Computed values

Calculations on the (101̄) surface plane of Er₂Pt₉Ga₃ [C2/c] with r2SCAN yield a surface energy of 1.68 J/m².
Calculations on the (010) surface plane of Al₄SiC₄ [Pnnm] with r2SCAN (remark: may be polar) yield a surface energy of 2.06 J/m².
Calculations on the (110) surface plane of Mn₃(AsO₄)₂ [P4₃32] with r2SCAN (remark: may be polar) yield a surface energy of 0.61 J/m².
With r2SCAN, we obtain for the (010) surface plane of sinoite (Si₂ON₂) a surface energy of 2.27 J/m².
With r2SCAN, we obtain for the (111̄) surface plane of RuInSi₂P₅ [P1] a surface energy of 1.05 J/m².
Calculations on the (112) surface plane of La₁₂Cu₁₁Sb₁₆ [P4̄] with r2SCAN yield a surface energy of 0.94 J/m².
Calculations on the (11-1) surface of Nd(NH2SO3)3·2H2O [P-1] with r2SCAN+D4 yield a surface energy of 0.34 J/m².
With r2SCAN, we obtain for the (001) surface plane of Ti₂O₃F₂ [Cmmm] a surface energy of 0.55 J/m².